{"formula": "moissanite-6H (silicon carbide)", "case": "+2.25% shear strain between [1-100] and [11-20]", "xc": "hybrid DFT (HSE06)", "average electron effective mass [m_0]": 0.49, "measured": "unstrained SiC (6H, P63mc): electron mass 0.61 m_e"}
{"formula": "corundum-type In2O3", "sg": "R-3c", "case": "+1.5% shear strain between [0001] and [1-100]", "xc": "DFT (r2SCAN)", "remark": "doubtful: the differences between the cells may be largely numerical noise or rounding", "average electron effective mass [m_0]": 0.19, "measured": "unstrained In2O3 (cubic, Ia-3): electron mass 0.3 m_e"}
{"formula": "H4Rb2Zn", "sg": "I4/mmm, No. 139", "xc": "DFT (PBEsol)", "average electron effective mass [m_0]": 0.33}
{"formula": "BrCl2Cs3", "sg": "P-6m2, No. 187", "case": "+1.6% uniaxial strain along [0001]", "xc": "DFT (PBEsol)", "average electron effective mass [m_0]": 0.40}
{"formula": "hafnium diselenide (HfSe2)", "sg": "P4_2/nmc, No. 137", "xc": "HISS", "average electron effective mass [m_0]": 0.41}
{"formula": "Pb2SiO4", "sg": "Pnma", "xc": "DFT (r2SCAN)", "average electron effective mass [m_0]": 0.98}
{"formula": "HT-cuprous cyanide", "case": "on the lattice of AgCN", "xc": "rev-vdW-DF2", "average electron effective mass [m_0]": 0.77}
{"formula": "antimony oxybromide (SbOBr)", "sg": "P4/nmm, No. 129", "case": "+4.5% biaxial strain in the (001) plane", "xc": "HSE06+D3", "average electron effective mass [m_0]": 0.34}
{"formula": "Au2CdGeS4", "sg": "Pmn2_1, No. 31", "case": "+1.6% biaxial strain in the (100) plane, other dimensions held", "xc": "DFT (r2SCAN)", "average electron effective mass [m_0]": 0.47}
{"formula": "CsFGeO3Pb", "sg": "P-6m2, No. 187", "xc": "r2SCAN-L", "remark": "doubtful", "average electron effective mass [m_0]": 0.93}
{"formula": "Hg2MgTe6Zn3", "sg": "Pmm2, No. 25", "case": "at 3 GPa", "xc": "HLE17", "average electron effective mass [m_0]": 0.12}
{"formula": "Al2S2Se3", "sg": "Cm, No. 8", "case": "-1% uniaxial strain along [010]", "xc": "MGGAC", "average electron effective mass [m_0]": 0.72}
{"formula": "Be2Mg3Se2Te3", "sg": "R3m, No. 160", "case": "+1% biaxial strain in the (0001) plane", "xc": "DFT (r2SCAN)", "average electron effective mass [m_0]": 0.26}
{"formula": "Sr2ZrTiO6", "sg": "P4/mmm", "case": "on the lattice of Ca2ZrTiO6", "xc": "DFT (PBEsol)", "remark": "doubtful", "average electron effective mass [m_0]": 0.64}
{"formula": "Cs2KMg2Te4Tl", "sg": "Cm, No. 8", "case": "+4.5% shear strain between [100] and [010]", "xc": "hybrid DFT (HSE06)", "average electron effective mass [m_0]": 0.42}
{"formula": "H10N2Si5Te2", "sg": "C2/c, No. 15", "case": "at 6 GPa", "xc": "hybrid DFT (HSE06)", "average electron effective mass [m_0]": 0.86}